DFT results

When the gas-phase reaction Al(CH3CH(CH2)CH3)2(hfac) → Al(CH3CH(CH2)CH3)2 + hfac (hfac: hexafluoroacetylacetonate) is calculated with ωB97M-V//PBE0-D3(BJ) (remark: not checked against measurements), the molar reaction enthalpy at 298 K is 593.2 kJ/mol.

When half-Heusler PtMgSb [F-43m] is calculated with RPBE + Boltzmann transport with electron-phonon scattering (remark: the same calculation in r2SCAN missed its lab check), the resistivity due to electron-phonon scattering at 295 K is 15.2 uOhm cm and the electron mean free path λ at 295 K, from the ρλ product and the phonon-limited resistivity is 8.09 nm.

When an O vacancy near the interface of HfO2/SiO2 on Si0.5Ge0.5(001) strained to Si (0.3 Å into the Si0.5Ge0.5 from interface 1, the upper (001) face of Si0.5Ge0.5 against SiO2, total charge 0, reaction: Si-Si + H2 → Si-H + H-Si) is calculated with HSE06 (remark: one path at one site in one model; not checked against measurements), the activation energy of the forward reaction is 2.42 eV, the reverse activation energy is 1.59 eV and the total-energy change from initial to final state is 0.83 eV.

When Hdmap adsorbed on Ni/Si-terminated NiSi(010) (axes b < a < c) (Hdmap: 1-dimethylamino-2-propanol) is calculated with detailed balance with unit sticking on optB88-vdW//rev-vdW-DF2 (remark: the same calculation in rev-vdW-DF2 missed its lab check on binding energies), the log10 k_des(200 °C) in s⁻¹ is 4.2, the log10 k_des(300 °C) in s⁻¹ is 6.7 and the log10 k_des(400 °C) in s⁻¹ is 8.4.

We ran LDA on Lu-doped wurtzite GaN with Lu on 8.33% of cation sites ((0001) film, εxx = εyy = -3%, single SQS cell (Ga44Lu4N48)) (remark: the same calculation in r2SCAN+rVV10 missed its lab check) and found that its in-plane optical dielectric constant (perpendicular to c) is 5.67 and its electronic contribution-only relative permittivity ε∞,33, 3 ∥ c is 6.05.

We ran CCSD(T)//PBE0-D3(BJ) on the gas-phase reaction [La(vinyl)3]2 → 2 La(vinyl)3 (remark: not checked against measurements) and found that its dissociation enthalpy at 298 K is 205.0 kJ/mol.

When an O atom (bonded to 3 In and 1 Ga at 1.91 to 2.28 Å) in amorphous In-Ga oxide (In:Ga = 3:1) (defect-free, quenched sample 2) is calculated with LAK on r2SCAN geometries (remark: such values missed their lab check; a learned potential made the glass), the ¹⁷O NMR quadrupolar coupling parameter C_Q is 2.69 MHz.

We ran r2SCAN+rVV10 on single Ir adatom on a free-standing pristine 1H-MoSe2 monolayer (at its most stable site) and found that its vertical distance from the sheet midplane is 1.34 angstrom, its q_Bader(Ir) is -0.33 e, its Hirshfeld spin moment of Ir is 0.24 Bohr magnetons, its net spin magnetization is 1 Bohr magnetons, its shortest Ir-Mo distance is 2.22 angstrom and its shortest Ir-Se distance is 2.35 angstrom.

When the gas-phase DEA channel RuH(PF3)4 + e⁻ → RuH(PF3)3⁻ + PF3 is calculated with r2SCAN-D4//ωB97X-D3(BJ) (remark: not checked against measurements), the 0 K thermochemical threshold energy is -0.97 eV.

We ran HSE06 at r2SCAN's lattice on a carbon–germanium defect pair (C_Si–Ge_Si) in 4H-SiC (4H, q = 0, Cs symmetry) and found that its mean C–C distance (defect C to 4 neighbours) is 1.664 angstrom.

We ran r2SCAN-D4//ωB97X-D3(BJ) on dissociative ionization of gas-phase IrClBr by electron impact to give IrBr⁺ + Cl + 2e⁻ (remark: not checked against measurements) and found that its 0 K thermochemical threshold energy is 12.95 eV.

When a free-standing (100) film of 6 cation layers cut from monoclinic (P21/c) Hf0.5Zr0.5O2 (Hf and Zr in alternate planes, with 1 × (O added as a peroxide) on each face per 27 Å² cell) is calculated with HSE06 on r2SCAN+rVV10 geometries (remark: not checked against measurements), the surface energy per unit area (mean of both faces, relative to the crystal and free O2 at 0 K) is 2.06 J/m^2, the relative energy (references: bulk monoclinic P21/c and free O2, 0 K) is 587.3 meV per cation, the reaction energy per O added to the bare film as a peroxide from O2 (negative if favourable) is 0.587 eV, the magnitude of the vacuum-level offset between the two faces is 0.99 eV and the ionisation potential shift relative to the clean slab (measured from the bulk valence band maximum, averaged over the two faces) is 0.63 eV.

When a surface Ru atom (bonded to 9 Ru, and to Cl of the adsorbate; 1.2 Å below the adsorbate-free surface's top heavy atom; one of 4 alike) beside reacted SnCl4 (split into Cl3Sn (on O and Ru) and Cl (on Ru)) on (0001) face of ruthenium with 25% of its hcp hollows filled by oxygen in a 2×2 superstructure (coverage 0.99 × 10¹⁴ cm⁻²) is calculated with r2SCAN ΔSCF on r2SCAN+rVV10 geometries (remark: its lab check passed, but had no case like this; other products may be lower), the BE(Ru 3d5/2) relative to the Fermi edge with single-line experimental calibration is 279.67 eV, the Ru 3d5/2 CLS relative to the substrate component is -0.32 eV, the initial-state Ru 3d5/2 chemical shift referenced to the substrate signal is -0.29 eV and the screening component of the substrate-referenced ruthenium 3d5/2 binding-energy shift is -0.03 eV.

We ran B3LYP-D4/C-PCM with no outer waters on aqueous [ZrCl(OH)4(H2O)]⁻ (distorted octahedral, singlet) and found that its O–H bond length for the most positively charged H is 0.971 angstrom, its zero-point vibrational energy (ZPVE) is 191.5 kJ/mol and its CN of Zr is 6.

When Be_In at the (0001) I2 stacking fault in hexagonal InN [P63mc] (net charge -1 e) is calculated with PBEsol on r2SCAN geometries (remark: not checked against measurements), the dopant segregation energy at the site closest to the fault plane, taken from the side of the polar fault with the lower dopant energy, negative values meaning segregation is favored is 0.112 eV and the minimum segregation energy over sites near the planar fault, for the side of the polar fault on which the defect has the lower energy, negative if bound to the fault is 0.017 eV.

When the aqueous equilibrium [ZrCl4(H2O)2] + Cl⁻ ⇌ [ZrCl5(H2O)]⁻ + H2O is calculated with ωB97M-V/SMD//B3LYP-D4 with 12 explicit outer waters (remark: this method missed its lab check; the method's mean absolute error on like measurements is 1.8 log units), the decadic logarithm of the complexation constant at 25 °C is -0.7 and the ΔG°_rxn(25 °C) is 3.8 kJ/mol.

When Mo(NH)F6 on Mo/N-terminated β-Mo2N(001) is calculated with rev-vdW-DF2 (remark: this method missed its lab check; some starts fell apart, so it may be short-lived), the formation energy ΔEf with respect to solid molybdenum and gaseous HF, NH3 and H2 is -5.05 eV.

We ran rev-vdW-DF2 on P2 adsorbed on θ-CuAl2(001) with Al termination (remark: this method missed its lab check; the surface itself rearranges; some starts fell apart, so it may be short-lived) and found that its formation energy relative to PH3(g) and H2(g) is -1.70 eV.

When Ta-doped 2H-MoS2 (P63/mmc) with 4.17% of Mo sites substituted (7.7×10²⁰ cm⁻³) (bulk layered crystal, periodic array of neutral dopants, at the undoped r2SCAN+rVV10 lattice, site symmetry -6m2) is calculated with r2SCAN+rVV10 (remark: not checked against measurements), the mean nearest-neighbour distance of tantalum is 2.438 angstrom, the Ta off-centering distance is 0.00 angstrom and the average distance from the original host atom to its nearest neighbors before substitution is 2.405 angstrom.

We ran r2SCAN on interstitial O at the asymmetric 52.2° grain boundary (3 -4 0)/(2 -11 10) (Σ75) in bcc Mo (site ranked 42 of 142 from the most stable by a learned potential, 0.67 solute atoms per nm²) and found that its minimum O-Mo distance is 2.05 angstrom, its Bader charge of the O solute is -1.27 e and its Voronoi volume of the O solute is 10.9 Å3.

When gaseous Mo(CO)4(OH2) (name: aquatetracarbonylmolybdenum) is calculated with ωB97M-V//ωB97X-D3(BJ), the Mo 4d weight in the hole orbital created by vertical ionization is 63 %, the O 2p weight in the hole orbital created by vertical ionization is 21 %, the C 2p weight in the hole orbital created by vertical ionization is 12 % and the rms radius of the hole orbital for vertical ionization is 1.7 angstrom.

We ran r2SCAN+rVV10 on the polar Pca2₁ phase of Hf0.5Zr0.5O2 with 6.25 cat.% Ce ((111) film, εxx = εyy = +3%, single SQS cell (Hf15Zr15Ce2O64)) and found that its effective number of nearest neighbors of O is 3.3 and its mean interatomic distance from O to its bonded neighbors is 2.156 angstrom.

We ran r2SCAN on Cl segregant at the coincidence interface between Mo(110) and β-Si3N4(0001) (on the most open Mo position, 1 solute per 1.05 nm², 15:2 surface-cell ratio, 19.5° in-plane rotation, Si3N4 under 3.6% and 1.5% strain) (remark: not checked against measurements; an idealized interface, with no sites tried inside the Si3N4) and found that its energy of the segregated solute minus that of the solute on a substitutional site in bulk Mo is -3.52 eV.

When the reaction HfOI(g) → HfO(g) + I(g) is calculated with ωB97M-V//ωB97X-D3(BJ) (remark: not checked against measurements), the bond dissociation energy at 0 K is 2.61 eV.